{"compound": "β-Si3N4(0001) with 6.0 NH2 and 6.0 NH per nm²", "system": "reaction N-H* + N-Si(SiCl3)Cl2* → (N)2Si(SiCl3)Cl* + HCl (later ligand exchange; following N-H* + Si2Cl6 → N-Si(SiCl3)Cl2* + HCl; the grafted Si is bonded to one NH of the surface; SiCl3 = trichlorosilyl), 1.50 nm² cell", "method": "rev-vdW-DF2//r²SCAN+rVV10", "remark": "r2SCAN+rVV10 missed its lab check on barriers; may be largely strain; other bonds change too; the path ends above the lowest product, and the step's own rise may be far lower; the saddle may be that of another motion", "overall kinetic barrier for reaction and desorption (largest cumulative climb between any state and a later one) [eV]": 1.76}
{"compound": "hydroxylated bixbyite In2O3(111), with 3.4 bridging OH per nm²", "system": "reaction OH* + aniline → NHPh* + H2O (surface group's replacement), 1.78 nm² cell", "method": "rev-vdW-DF2//r²SCAN+rVV10", "remark": "not checked against measurements; a higher saddle may lie on the way; the path ends above the lowest product, and the step's own rise may be far lower; the product isn't quite the equation's", "overall kinetic barrier for reaction and desorption (largest cumulative climb between any state and a later one) [eV]": 1.73}
{"compound": "Cl migration toward the interior of Al₃Sc at its Al/Sc-terminated (111) facet", "system": "1.1 Cl atoms/nm², from the most stable surface site to the most stable site 2.15–4.3 Å below the surface", "method": "rev-vdW-DF2", "remark": "not checked against measurements; the saddle leads to a state with a displaced host atom", "overall energy barrier without zero-point correction [eV]": 5.01, "zero-point energy correction to the barrier [eV]": 0.01}
{"compound": "α-cristobalite SiO₂(101) with 4.9 Si-H per nm²", "system": "etch step (*O)3SiH + HF(g) + H2O(g) → (*O)2SiHF + *OH + H2O(g) (HF breaking the Si-O back bond, with H2O as the proton's relay), simulation cell of 1.63 nm²", "method": "HSE06-D3(BJ)//r²SCAN+rVV10 with a ωB97M-V cluster correction", "remark": "r2SCAN+rVV10 missed its lab check on barriers; a better way to the gas may need less", "overall barrier height (greatest energy of any state above any preceding one, desorption steps included) [eV]": 0.96}
{"compound": "N diffusion away from the bulk at the Sc-terminated ScSi(010) surface", "system": "axes c < a < b, 1.7 N atoms/nm², from the most stable site within 2.15 Å below the surface to the most stable surface site", "method": "rev-vdW-DF2", "remark": "not checked against measurements", "overall energy barrier without zero-point correction [eV]": 1.22, "zero-point energy correction to the barrier [eV]": -0.02, "rate prefactor ν at 300 °C [s⁻¹]": 6.9e+12}
{"compound": "hydroxylated monoclinic HfO2(-111), with 2.3 terminal OH and 2.3 bridging OH per nm²", "system": "reaction O-H* + SiMe3(OMe) → O-SiMe3* + MeOH (first ligand exchange), 1.31 nm² cell", "method": "r²SCAN+rVV10", "remark": "this method missed its lab check on barriers; the barrier may be largely the molecule's release from another site; the path ends above the lowest product, and the step's own rise may be far lower; the saddle covers only part of the step", "overall kinetic barrier for reaction and desorption (largest cumulative climb between any state and a later one) [eV]": 1.36}
{"compound": "H diffusion into the Si-terminated C49-TiSi₂(021) surface", "system": "axes a < c < b, the most weakly bound atom of an adsorbed layer of 9.8 H atoms/nm² (8 per cell), with the others left on the surface, from its most stable site on the surface to that up to 2.37 Å deep", "method": "RPBE on rescaled rev-vdW-DF2 geometries", "remark": "not checked against measurements; the real surface would probably be partly covered by its own adatoms", "overall energy barrier without zero-point correction [eV]": 1.12}
{"compound": "phosphorus in-diffusion at the stepped Rh(211) surface", "system": "1.4 P atoms/nm², from the most stable surface site to the most stable site 2.15–4.3 Å below the surface", "method": "BEEF-vdW on rescaled rev-vdW-DF2 geometries", "remark": "not checked against measurements; a lower route may have been missed", "overall energy barrier without zero-point correction [eV]": 3.51}